{"compound": "HfGeSe", "space_group": "P4/nmm", "system": "(001) surface, ending in Se over Hf", "method": "DFT (r2SCAN)", "outer atoms move out from slab middle (Se) [Å]": 0.11}